chalcopyrite InLiTe2, light: 520, lifetime: 1, gap: HSE06, bands: semilocal by a photovoltaic cell's simulation (drift-diffusion, with HSE06's gap and AMSET on r²SCAN's bands) -> power conversion efficiency under 520 nm laser illumination 57.6 %, open-circuit voltage (V_OC) at a laser wavelength of 520 nm 1.64 V, zero-bias spectral responsivity (SR) at a laser wavelength of 520 nm 406 mA/W, PV cell fill factor under monochromatic laser light at 520 nm 86 %
Bi2YCs3Se6 in C2/m, monoclinic, light: 520, lifetime: 1, gap: HSE06, bands: semilocal by a photovoltaic cell's simulation (drift-diffusion, with HSE06's gap and AMSET on r²SCAN's bands) -> power conversion efficiency under 520 nm laser illumination 41.2 %, open-circuit voltage (V_OC) at a laser wavelength of 520 nm 1.34 V, zero-bias spectral responsivity (SR) at a laser wavelength of 520 nm 368 mA/W, PV cell fill factor under monochromatic laser light at 520 nm 83 %